Relaxed structures from a DFT study of these cases, among others:
- the reaction HCl(g) → HCl(surface, split or whole) on hydroxylated anatase TiO2(001), with 4.7 terminal OH per nm², after adsorbing 0.8 HCl per nm²
- the removal of one surface atom as H2O(g) on hydroxylated anatase TiO2(001), with 4.7 terminal OH per nm², after adsorbing 0.8 HCl per nm²
- the reaction HCl(g) → HCl(surface, split or whole) on hydroxylated anatase TiO2(001), with 4.7 terminal OH per nm², after adsorbing 1.6 HCl per nm²
- the removal of one surface atom as H2O(g) on hydroxylated anatase TiO2(001), with 4.7 terminal OH per nm², after adsorbing 1.6 HCl per nm²
- the reaction HCl(g) → HCl(surface, split or whole) on hydroxylated anatase TiO2(001), with 4.7 terminal OH per nm², after adsorbing 3.1 HCl per nm²
- the removal of one surface atom as H2O(g) on hydroxylated anatase TiO2(001), with 4.7 terminal OH per nm², after adsorbing 3.1 HCl per nm²
- the reaction HCl(g) → HCl(surface, split or whole) on hydroxylated anatase TiO2(001), with 4.7 terminal OH per nm², after adsorbing 4.7 HCl per nm²
- the removal of one surface atom as TiCl4(g) on hydroxylated anatase TiO2(001), with 4.7 terminal OH per nm², after adsorbing 4.7 HCl per nm²

They can include metastable forms and reference structures, such as a clean host or a free molecule. Learned potentials proposed many of the starting structures, and made any amorphous part.

The starting surface (H12O78Ti36), relaxed in r2SCAN+rVV10 with the first 63 atoms held:
126
Lattice="11.3252 0 0 0 11.3252 0 0 0 31" pbc="T T F"
H 8.209 0.358 2
H 1.219 0.565 2.51
H 5.074 3.08 2.616
O 7.602 0.597 2.709
H 11.316 2.146 2.725
O 0.296 0.587 2.818
O 3.492 0.589 2.821
H 3.692 1.567 2.768
H 7.426 2.144 2.76
O 11.254 3.138 2.787
O 4.137 3.077 2.883
O 7.269 3.125 2.881
O 0.017 5.879 3.621
O 3.733 5.895 3.627
O 7.56 5.909 3.598
O 11.28 9.149 3.622
O 3.805 9.166 3.598
O 7.571 9.197 3.658
Ti 11.31 4.165 4.206
Ti 3.755 10.856 4.22
Ti 7.536 10.867 4.233
Ti 3.772 4.221 4.28
Ti 7.527 4.213 4.252
Ti 11.322 10.812 4.269
Ti -0.001 7.499 4.414
Ti 3.772 7.538 4.405
Ti 7.549 7.511 4.417
O 5.666 11.151 4.643
O 1.909 3.917 4.657
O 9.411 4.004 4.693
O 9.453 11.131 4.65
O 5.644 4.198 4.778
O 5.663 7.532 4.775
O 9.434 7.519 4.785
O 1.884 7.566 4.781
O 1.871 10.9 4.752
O 3.765 3.738 6.233
O 7.541 3.722 6.218
O 11.323 3.737 6.187
O 7.551 11.246 6.197
O 11.315 11.25 6.237
O 3.781 11.277 6.204
O 3.774 7.502 6.328
O 7.546 7.479 6.333
O 11.324 7.494 6.337
Ti 1.874 3.714 6.639
Ti 9.431 3.734 6.633
Ti 5.655 11.305 6.639
Ti 9.438 11.298 6.65
Ti 5.659 3.75 6.663
Ti 1.887 7.501 6.727
Ti 5.658 7.518 6.728
Ti 9.437 7.509 6.728
Ti 1.89 11.271 6.658
O 1.876 1.839 7.058
O 5.665 1.846 7.059
O 9.434 1.844 7.06
O 1.883 5.615 7.093
O 5.657 5.631 7.125
O 9.435 5.617 7.103
O 1.894 9.389 7.119
O 5.66 9.404 7.093
O 9.427 9.398 7.096
O 5.645 11.288 8.607
O 9.439 11.294 8.636
O 1.87 3.72 8.672
O 5.667 3.722 8.694
O 9.433 3.723 8.68
O 1.887 7.512 8.671
O 5.658 7.517 8.699
O 9.43 7.507 8.687
O 1.885 11.294 8.656
Ti 1.885 9.413 9.039
Ti 5.655 9.409 9.031
Ti 9.428 9.414 9.028
Ti 5.651 1.83 9.084
Ti 1.884 1.861 9.106
Ti 9.428 1.864 9.096
Ti 1.883 5.612 9.096
Ti 5.668 5.589 9.126
Ti 9.435 5.601 9.127
O 3.769 9.41 9.436
O 7.543 9.407 9.421
O 11.321 9.382 9.425
O 3.762 1.841 9.537
O 7.552 1.81 9.507
O 11.316 1.804 9.548
O 3.776 5.612 9.53
O 11.324 5.596 9.541
O 7.542 5.616 9.575
O 5.67 1.449 10.983
O 1.895 6.04 10.99
O 1.878 9.43 10.993
O 9.432 9.426 10.973
O 5.66 9.474 10.979
O 1.878 1.715 11.096
O 9.414 1.701 11.091
O 5.632 5.796 11.112
O 9.454 5.871 11.068
Ti 7.544 9.401 11.344
Ti 11.317 9.404 11.339
Ti 3.772 9.435 11.356
Ti 0.004 1.434 11.515
Ti 3.788 1.423 11.521
Ti 7.544 1.383 11.477
Ti 0.011 6.093 11.509
Ti 3.77 6.104 11.482
Ti 7.557 6.056 11.557
O 3.805 7.783 12.118
O 7.529 7.774 12.127
O 11.304 7.796 12.145
O 7.591 11.05 12.139
O 11.296 11.095 12.099
O 3.734 11.064 12.161
O 4.065 2.494 12.908
O 7.218 2.496 12.909
O 0.247 5.025 12.9
O 3.424 4.976 12.901
O 11.276 2.485 13.041
H 3.859 3.472 12.975
H 0.1 4.043 13.015
H 7.547 4.054 13.041
O 7.613 5.045 12.989
H 6.286 2.485 13.195
H 2.491 4.981 13.178
H 10.743 2.201 13.791

The surface at one coverage (ClH13O78Ti36), relaxed in r2SCAN+rVV10 with the first 63 atoms held:
128
Lattice="11.3252 0 0 0 11.3252 0 0 0 31" pbc="T T F"
H 8.209 0.358 2
H 1.219 0.565 2.51
H 5.074 3.08 2.616
O 7.602 0.597 2.709
H 11.316 2.146 2.725
O 0.296 0.587 2.818
O 3.492 0.589 2.821
H 3.692 1.567 2.768
H 7.426 2.144 2.76
O 11.254 3.138 2.787
O 4.137 3.077 2.883
O 7.269 3.125 2.881
O 0.017 5.879 3.621
O 3.733 5.895 3.627
O 7.56 5.909 3.598
O 11.28 9.149 3.622
O 3.805 9.166 3.598
O 7.571 9.197 3.658
Ti 11.31 4.165 4.206
Ti 3.755 10.856 4.22
Ti 7.536 10.867 4.233
Ti 3.772 4.221 4.28
Ti 7.527 4.213 4.252
Ti 11.322 10.812 4.269
Ti -0.001 7.499 4.414
Ti 3.772 7.538 4.405
Ti 7.549 7.511 4.417
O 5.666 11.151 4.643
O 1.909 3.917 4.657
O 9.411 4.004 4.693
O 9.453 11.131 4.65
O 5.644 4.198 4.778
O 5.663 7.532 4.775
O 9.434 7.519 4.785
O 1.884 7.566 4.781
O 1.871 10.9 4.752
O 3.765 3.738 6.233
O 7.541 3.722 6.218
O 11.323 3.737 6.187
O 7.551 11.246 6.197
O 11.315 11.25 6.237
O 3.781 11.277 6.204
O 3.774 7.502 6.328
O 7.546 7.479 6.333
O 11.324 7.494 6.337
Ti 1.874 3.714 6.639
Ti 9.431 3.734 6.633
Ti 5.655 11.305 6.639
Ti 9.438 11.298 6.65
Ti 5.659 3.75 6.663
Ti 1.887 7.501 6.727
Ti 5.658 7.518 6.728
Ti 9.437 7.509 6.728
Ti 1.89 11.271 6.658
O 1.876 1.839 7.058
O 5.665 1.846 7.059
O 9.434 1.844 7.06
O 1.883 5.615 7.093
O 5.657 5.631 7.125
O 9.435 5.617 7.103
O 1.894 9.389 7.119
O 5.66 9.404 7.093
O 9.427 9.398 7.096
O 1.928 11.29 8.647
O 5.658 11.286 8.612
O 9.4 11.299 8.627
O 1.89 3.719 8.666
O 5.655 3.729 8.696
O 9.426 3.72 8.674
O 1.889 7.503 8.692
O 5.65 7.517 8.695
O 9.442 7.518 8.689
Ti 1.88 9.413 9.044
Ti 5.66 9.411 9.032
Ti 9.451 9.42 9.035
Ti 5.662 1.836 9.076
Ti 1.915 1.857 9.081
Ti 9.403 1.86 9.089
Ti 1.88 5.616 9.115
Ti 5.648 5.601 9.13
Ti 9.443 5.611 9.104
O 3.776 9.393 9.437
O 7.549 9.413 9.425
O 0.003 9.457 9.425
O 0.004 1.742 9.5
O 3.775 1.812 9.502
O 7.54 1.825 9.518
O 11.321 5.595 9.466
O 7.542 5.654 9.534
O 3.767 5.626 9.584
O 5.649 1.489 10.991
O 1.88 9.423 10.993
O 5.667 9.435 10.991
O 9.443 9.481 10.978
O 1.923 1.74 11.087
O 9.416 1.736 11.064
O 1.832 5.817 11.089
O 5.68 5.802 11.114
O 9.454 5.791 11.058
Ti 3.774 9.388 11.349
Ti 7.557 9.43 11.333
Ti 11.318 1.727 11.42
Ti 0.008 9.572 11.364
Ti 3.778 1.391 11.486
Ti 7.527 1.42 11.514
O 0.047 3.677 11.486
Ti 11.321 5.398 11.483
Ti 7.546 6.068 11.49
Ti 3.746 6.038 11.561
O 11.322 11.257 11.997
O 3.77 7.757 12.127
O 7.609 7.758 12.078
O 3.745 11.052 12.125
O 7.577 11.06 12.15
O 11.305 7.934 12.27
O 4.1 2.484 12.935
O 7.312 2.47 12.929
H 7.427 3.465 12.993
O 3.71 5.031 12.995
O 7.699 5 12.988
H 10.755 7.742 13.04
H 3.772 4.039 13.058
H 5.025 2.462 13.234
H 8.56 5.096 13.438
O 11.187 2.167 13.497
H 11.03 3.101 13.746
Cl 10.843 5.373 13.847
H 10.808 1.578 14.155

The surface at one coverage (Cl2H14O78Ti36), relaxed in r2SCAN+rVV10 with the first 63 atoms held:
130
Lattice="11.3252 0 0 0 11.3252 0 0 0 31" pbc="T T F"
H 8.209 0.358 2
H 1.219 0.565 2.51
H 5.074 3.08 2.616
O 7.602 0.597 2.709
H 11.316 2.146 2.725
O 0.296 0.587 2.818
O 3.492 0.589 2.821
H 3.692 1.567 2.768
H 7.426 2.144 2.76
O 11.254 3.138 2.787
O 4.137 3.077 2.883
O 7.269 3.125 2.881
O 0.017 5.879 3.621
O 3.733 5.895 3.627
O 7.56 5.909 3.598
O 11.28 9.149 3.622
O 3.805 9.166 3.598
O 7.571 9.197 3.658
Ti 11.31 4.165 4.206
Ti 3.755 10.856 4.22
Ti 7.536 10.867 4.233
Ti 3.772 4.221 4.28
Ti 7.527 4.213 4.252
Ti 11.322 10.812 4.269
Ti -0.001 7.499 4.414
Ti 3.772 7.538 4.405
Ti 7.549 7.511 4.417
O 5.666 11.151 4.643
O 1.909 3.917 4.657
O 9.411 4.004 4.693
O 9.453 11.131 4.65
O 5.644 4.198 4.778
O 5.663 7.532 4.775
O 9.434 7.519 4.785
O 1.884 7.566 4.781
O 1.871 10.9 4.752
O 3.765 3.738 6.233
O 7.541 3.722 6.218
O 11.323 3.737 6.187
O 7.551 11.246 6.197
O 11.315 11.25 6.237
O 3.781 11.277 6.204
O 3.774 7.502 6.328
O 7.546 7.479 6.333
O 11.324 7.494 6.337
Ti 1.874 3.714 6.639
Ti 9.431 3.734 6.633
Ti 5.655 11.305 6.639
Ti 9.438 11.298 6.65
Ti 5.659 3.75 6.663
Ti 1.887 7.501 6.727
Ti 5.658 7.518 6.728
Ti 9.437 7.509 6.728
Ti 1.89 11.271 6.658
O 1.876 1.839 7.058
O 5.665 1.846 7.059
O 9.434 1.844 7.06
O 1.883 5.615 7.093
O 5.657 5.631 7.125
O 9.435 5.617 7.103
O 1.894 9.389 7.119
O 5.66 9.404 7.093
O 9.427 9.398 7.096
O 5.645 11.28 8.604
O 9.47 11.299 8.644
O 1.934 3.736 8.652
O 5.681 3.731 8.691
O 9.36 3.739 8.653
O 1.91 7.493 8.694
O 5.631 7.525 8.7
O 9.436 7.505 8.689
O 1.867 11.292 8.66
Ti 5.649 9.411 9.044
Ti 5.65 1.821 9.058
Ti 1.913 1.852 9.075
Ti 9.426 1.866 9.065
Ti 1.893 5.604 9.115
Ti 5.644 5.592 9.097
Ti 9.448 5.608 9.097
Ti 1.823 9.401 9.069
Ti 9.511 9.411 9.055
O 11.318 1.925 9.439
O 0.002 9.36 9.431
O 7.556 9.444 9.429
O 3.785 1.817 9.481
O 7.544 1.769 9.465
O 11.32 5.61 9.512
O 7.517 5.749 9.515
O 3.76 9.448 9.453
O 3.796 5.669 9.556
O 5.669 1.482 10.964
O 1.93 1.808 11.039
O 1.865 9.357 11.033
O 5.665 9.421 11.003
O 9.452 9.373 11.008
O 9.379 1.886 11.059
O 9.388 5.603 11.052
O 1.904 5.685 11.088
O 5.678 5.605 11.16
Ti 3.748 9.412 11.337
Ti 7.573 9.419 11.3
Ti 7.552 1.439 11.419
Ti 0.015 1.903 11.374
Ti 7.535 6.015 11.437
Ti 3.789 1.431 11.482
Ti 11.312 5.516 11.507
Ti 3.773 6.005 11.533
Ti 11.324 9.578 11.532
O 11.317 11.321 11.485
O 0.068 3.714 11.676
O 11.305 7.475 11.965
O 3.793 7.686 12.047
O 7.551 7.676 11.987
O 7.619 11.095 12.05
O 3.726 11.062 12.102
O 7.146 2.615 12.83
O 4.07 2.485 12.888
H 11.058 7.496 12.903
H 3.89 3.459 13.032
H 6.197 2.571 13.058
H 7.551 3.98 13.074
O 3.705 5.013 13.104
O 7.775 4.993 13.135
O 11.269 1.654 13.456
H 8.691 5.084 13.495
H 11.205 0.756 13.836
H 3.067 5.264 13.782
Cl 10.783 5.373 13.923
Cl 11.205 9.729 13.885
H 11.159 2.347 14.116

The surface at one coverage (Cl4H16O78Ti36), relaxed in r2SCAN+rVV10 with the first 63 atoms held:
134
Lattice="11.3252 0 0 0 11.3252 0 0 0 31" pbc="T T F"
H 8.209 0.358 2
H 1.219 0.565 2.51
H 5.074 3.08 2.616
O 7.602 0.597 2.709
H 11.316 2.146 2.725
O 0.296 0.587 2.818
O 3.492 0.589 2.821
H 3.692 1.567 2.768
H 7.426 2.144 2.76
O 11.254 3.138 2.787
O 4.137 3.077 2.883
O 7.269 3.125 2.881
O 0.017 5.879 3.621
O 3.733 5.895 3.627
O 7.56 5.909 3.598
O 11.28 9.149 3.622
O 3.805 9.166 3.598
O 7.571 9.197 3.658
Ti 11.31 4.165 4.206
Ti 3.755 10.856 4.22
Ti 7.536 10.867 4.233
Ti 3.772 4.221 4.28
Ti 7.527 4.213 4.252
Ti 11.322 10.812 4.269
Ti -0.001 7.499 4.414
Ti 3.772 7.538 4.405
Ti 7.549 7.511 4.417
O 5.666 11.151 4.643
O 1.909 3.917 4.657
O 9.411 4.004 4.693
O 9.453 11.131 4.65
O 5.644 4.198 4.778
O 5.663 7.532 4.775
O 9.434 7.519 4.785
O 1.884 7.566 4.781
O 1.871 10.9 4.752
O 3.765 3.738 6.233
O 7.541 3.722 6.218
O 11.323 3.737 6.187
O 7.551 11.246 6.197
O 11.315 11.25 6.237
O 3.781 11.277 6.204
O 3.774 7.502 6.328
O 7.546 7.479 6.333
O 11.324 7.494 6.337
Ti 1.874 3.714 6.639
Ti 9.431 3.734 6.633
Ti 5.655 11.305 6.639
Ti 9.438 11.298 6.65
Ti 5.659 3.75 6.663
Ti 1.887 7.501 6.727
Ti 5.658 7.518 6.728
Ti 9.437 7.509 6.728
Ti 1.89 11.271 6.658
O 1.876 1.839 7.058
O 5.665 1.846 7.059
O 9.434 1.844 7.06
O 1.883 5.615 7.093
O 5.657 5.631 7.125
O 9.435 5.617 7.103
O 1.894 9.389 7.119
O 5.66 9.404 7.093
O 9.427 9.398 7.096
O 1.873 3.72 8.643
O 5.636 11.296 8.618
O 9.468 11.293 8.642
O 5.742 3.724 8.671
O 9.36 3.733 8.655
O 1.927 7.493 8.703
O 5.592 7.525 8.707
O 9.458 7.514 8.686
O 1.87 11.296 8.652
Ti 1.875 1.842 9.066
Ti 5.69 1.838 9.062
Ti 9.417 1.862 9.059
Ti 1.881 5.595 9.106
Ti 5.65 5.593 9.096
Ti 9.451 5.609 9.092
Ti 1.856 9.4 9.07
Ti 5.611 9.42 9.05
Ti 9.505 9.407 9.06
O 11.309 1.887 9.445
O 7.546 9.422 9.428
O 3.754 9.482 9.445
O 7.549 1.733 9.47
O 3.786 1.872 9.5
O 3.787 5.522 9.499
O 11.313 5.621 9.505
O 7.535 5.785 9.486
O 0.01 9.373 9.462
O 5.677 1.702 11.011
O 1.911 1.773 11.034
O 9.388 5.602 11.046
O 1.884 9.425 11.035
O 9.444 9.376 11.025
O 5.647 9.496 11.018
O 9.378 1.905 11.057
O 5.721 5.517 11.117
O 1.885 5.632 11.073
Ti 7.558 9.418 11.288
Ti 3.781 1.805 11.429
Ti 11.309 1.88 11.391
Ti 7.524 6.008 11.418
O 3.896 7.518 11.447
Ti 3.751 9.301 11.379
Ti 7.558 1.466 11.463
Ti 11.291 5.497 11.517
Ti 3.75 5.733 11.479
Ti 0.01 9.565 11.5
O 11.244 11.319 11.567
O 0.05 3.704 11.659
O 3.768 3.68 11.863
O 11.32 7.509 11.947
O 7.503 7.679 11.964
O 7.585 11.115 12.034
O 3.744 11.241 11.999
H 3.915 3.683 12.829
H 11.217 7.502 12.912
H 4.077 11.3 12.914
O 7.338 2.55 12.968
H 7.595 3.967 13.098
O 7.774 4.991 13.115
H 6.492 2.371 13.432
O 0.075 1.738 13.481
H 8.682 5.116 13.486
O 3.386 9.054 13.469
H 3.454 8.106 13.712
H 2.486 9.342 13.745
Cl 3.665 5.862 13.828
H 0.19 0.878 13.919
Cl 4.374 1.856 13.925
Cl 10.771 5.408 13.895
Cl 0.359 9.708 13.911
H 0.207 2.479 14.085

The surface at one coverage (Cl6H18O78Ti36), relaxed in r2SCAN+rVV10 with the first 63 atoms held:
138
Lattice="11.3252 0 0 0 11.3252 0 0 0 31" pbc="T T F"
H 8.209 0.358 2
H 1.219 0.565 2.51
H 5.074 3.08 2.616
O 7.602 0.597 2.709
H 11.316 2.146 2.725
O 0.296 0.587 2.818
O 3.492 0.589 2.821
H 3.692 1.567 2.768
H 7.426 2.144 2.76
O 11.254 3.138 2.787
O 4.137 3.077 2.883
O 7.269 3.125 2.881
O 0.017 5.879 3.621
O 3.733 5.895 3.627
O 7.56 5.909 3.598
O 11.28 9.149 3.622
O 3.805 9.166 3.598
O 7.571 9.197 3.658
Ti 11.31 4.165 4.206
Ti 3.755 10.856 4.22
Ti 7.536 10.867 4.233
Ti 3.772 4.221 4.28
Ti 7.527 4.213 4.252
Ti 11.322 10.812 4.269
Ti -0.001 7.499 4.414
Ti 3.772 7.538 4.405
Ti 7.549 7.511 4.417
O 5.666 11.151 4.643
O 1.909 3.917 4.657
O 9.411 4.004 4.693
O 9.453 11.131 4.65
O 5.644 4.198 4.778
O 5.663 7.532 4.775
O 9.434 7.519 4.785
O 1.884 7.566 4.781
O 1.871 10.9 4.752
O 3.765 3.738 6.233
O 7.541 3.722 6.218
O 11.323 3.737 6.187
O 7.551 11.246 6.197
O 11.315 11.25 6.237
O 3.781 11.277 6.204
O 3.774 7.502 6.328
O 7.546 7.479 6.333
O 11.324 7.494 6.337
Ti 1.874 3.714 6.639
Ti 9.431 3.734 6.633
Ti 5.655 11.305 6.639
Ti 9.438 11.298 6.65
Ti 5.659 3.75 6.663
Ti 1.887 7.501 6.727
Ti 5.658 7.518 6.728
Ti 9.437 7.509 6.728
Ti 1.89 11.271 6.658
O 1.876 1.839 7.058
O 5.665 1.846 7.059
O 9.434 1.844 7.06
O 1.883 5.615 7.093
O 5.657 5.631 7.125
O 9.435 5.617 7.103
O 1.894 9.389 7.119
O 5.66 9.404 7.093
O 9.427 9.398 7.096
O 1.878 3.719 8.628
O 9.385 3.735 8.643
O 5.654 11.293 8.625
O 5.686 3.725 8.675
O 1.908 7.494 8.711
O 5.612 7.531 8.696
O 9.434 7.507 8.686
O 1.842 11.295 8.654
O 9.459 11.286 8.654
Ti 1.873 1.844 9.057
Ti 5.68 1.836 9.069
Ti 9.395 1.855 9.06
Ti 1.904 5.585 9.081
Ti 5.618 5.615 9.084
Ti 9.422 5.604 9.074
Ti 1.843 9.405 9.083
Ti 5.648 9.421 9.072
Ti 9.453 9.4 9.08
O 7.537 1.775 9.448
O 11.315 1.924 9.438
O 3.771 1.845 9.507
O 3.76 5.54 9.466
O 11.321 5.6 9.521
O 7.539 5.696 9.455
O 11.311 9.341 9.461
O 7.547 9.415 9.521
O 3.765 9.492 9.456
O 5.652 1.718 11.048
O 1.88 1.844 11.02
O 9.415 1.969 11.017
O 9.431 5.604 11.041
O 5.657 9.407 11.039
O 1.864 9.52 11.048
O 1.875 5.487 11.068
O 5.639 5.739 11.051
O 9.425 9.283 11.068
Ti 3.779 1.834 11.438
Ti 11.308 1.776 11.364
Ti 7.533 5.548 11.379
O 3.604 7.541 11.449
Ti 3.761 9.327 11.378
Ti 7.54 1.988 11.469
O 7.373 3.761 11.451
Ti 0.004 5.604 11.453
Ti 3.762 5.765 11.485
Ti 7.557 9.388 11.453
Ti 11.315 9.542 11.485
O 11.15 11.318 11.454
O 3.894 3.704 11.861
O 0.111 7.482 11.859
O 7.668 11.264 11.869
O 11.316 3.7 11.986
O 7.546 7.484 11.981
O 3.767 11.262 11.983
H 3.853 3.714 12.837
H 0.068 7.496 12.836
H 7.631 11.281 12.845
H 11.096 3.738 12.934
H 7.324 7.526 12.929
H 3.543 11.308 12.931
O 0.313 1.551 13.46
O 7.862 5.322 13.47
O 4.089 9.101 13.47
H 0.184 0.619 13.73
H 1.231 1.783 13.746
H 7.735 4.388 13.736
H 3.956 8.169 13.74
Cl 7.676 2.115 13.808
H 8.78 5.553 13.755
Cl 3.868 5.885 13.819
H 5.008 9.328 13.755
Cl 0.107 9.659 13.819
Cl 3.315 1.889 13.944
Cl 10.873 5.66 13.948
Cl 7.097 9.435 13.949

The surface at one coverage (Cl8H20O78Ti36), relaxed in r2SCAN+rVV10 with the first 63 atoms held:
142
Lattice="11.3252 0 0 0 11.3252 0 0 0 31" pbc="T T F"
H 8.209 0.358 2
H 1.219 0.565 2.51
H 5.074 3.08 2.616
O 7.602 0.597 2.709
H 11.316 2.146 2.725
O 0.296 0.587 2.818
O 3.492 0.589 2.821
H 3.692 1.567 2.768
H 7.426 2.144 2.76
O 11.254 3.138 2.787
O 4.137 3.077 2.883
O 7.269 3.125 2.881
O 0.017 5.879 3.621
O 3.733 5.895 3.627
O 7.56 5.909 3.598
O 11.28 9.149 3.622
O 3.805 9.166 3.598
O 7.571 9.197 3.658
Ti 11.31 4.165 4.206
Ti 3.755 10.856 4.22
Ti 7.536 10.867 4.233
Ti 3.772 4.221 4.28
Ti 7.527 4.213 4.252
Ti 11.322 10.812 4.269
Ti -0.001 7.499 4.414
Ti 3.772 7.538 4.405
Ti 7.549 7.511 4.417
O 5.666 11.151 4.643
O 1.909 3.917 4.657
O 9.411 4.004 4.693
O 9.453 11.131 4.65
O 5.644 4.198 4.778
O 5.663 7.532 4.775
O 9.434 7.519 4.785
O 1.884 7.566 4.781
O 1.871 10.9 4.752
O 3.765 3.738 6.233
O 7.541 3.722 6.218
O 11.323 3.737 6.187
O 7.551 11.246 6.197
O 11.315 11.25 6.237
O 3.781 11.277 6.204
O 3.774 7.502 6.328
O 7.546 7.479 6.333
O 11.324 7.494 6.337
Ti 1.874 3.714 6.639
Ti 9.431 3.734 6.633
Ti 5.655 11.305 6.639
Ti 9.438 11.298 6.65
Ti 5.659 3.75 6.663
Ti 1.887 7.501 6.727
Ti 5.658 7.518 6.728
Ti 9.437 7.509 6.728
Ti 1.89 11.271 6.658
O 1.876 1.839 7.058
O 5.665 1.846 7.059
O 9.434 1.844 7.06
O 1.883 5.615 7.093
O 5.657 5.631 7.125
O 9.435 5.617 7.103
O 1.894 9.389 7.119
O 5.66 9.404 7.093
O 9.427 9.398 7.096
O 1.871 3.718 8.633
O 5.673 3.726 8.646
O 9.446 3.729 8.632
O 5.647 11.313 8.64
O 9.474 11.303 8.65
O 1.908 7.489 8.702
O 5.643 7.509 8.706
O 9.409 7.493 8.698
O 1.848 11.299 8.665
Ti 1.869 1.843 9.065
Ti 5.703 1.858 9.074
Ti 9.436 1.862 9.061
Ti 1.908 5.594 9.059
Ti 5.685 5.608 9.08
Ti 9.388 5.595 9.068
Ti 1.846 9.404 9.087
Ti 5.659 9.43 9.081
Ti 9.421 9.41 9.077
O 3.782 5.531 9.446
O 7.541 9.432 9.408
O 0.007 1.914 9.483
O 3.774 1.874 9.509
O 7.568 1.864 9.477
O 7.547 5.559 9.494
O 11.311 5.613 9.491
O 11.312 9.336 9.472
O 3.744 9.456 9.453
O 5.678 1.932 11.028
O 9.43 1.944 11.041
O 1.892 5.566 11.017
O 5.633 9.423 11.026
O 9.419 9.413 11.045
O 1.91 1.85 11.072
O 5.666 5.541 11.074
O 9.419 5.526 11.067
O 1.867 9.429 11.072
Ti 11.305 1.76 11.437
Ti 3.779 1.871 11.412
Ti 11.314 5.606 11.368
Ti 3.779 5.705 11.375
O 7.467 7.54 11.438
Ti 3.743 9.276 11.391
Ti 7.53 9.403 11.427
Ti 7.569 1.648 11.469
Ti 7.551 5.827 11.485
O 3.809 7.485 11.461
Ti 11.293 9.522 11.483
O 7.416 11.266 11.507
O 11.29 11.314 11.538
O 11.288 7.453 11.838
O 0.03 3.754 11.892
O 3.852 11.308 11.862
O 3.758 3.747 11.984
Cl 7.352 3.718 12.737
H 4.409 11.297 12.661
H 0.264 3.771 12.84
H 0.075 7.482 12.81
H 4.131 3.713 12.883
O 8.165 1.2 13.505
O 3.531 5.9 13.497
O 7.904 6.292 13.519
H 8.264 0.246 13.68
H 3.617 6.844 13.743
H 2.634 5.639 13.808
H 7.957 7.238 13.766
Cl 3.745 9.103 13.848
Cl 7.632 9.382 13.785
Cl 11.309 9.491 13.823
H 8.901 1.66 13.938
Cl 11.31 1.747 13.901
Cl 4.346 1.825 13.988
Cl 0.504 5.622 14.009
H 8.187 5.726 14.261
H 1.361 0.391 14.549
H 2.499 10.525 14.559
H 2.952 0.754 14.66
O 2.228 0.086 14.946
H 10.285 4.847 15.201
Cl 9.18 4.5 15.822
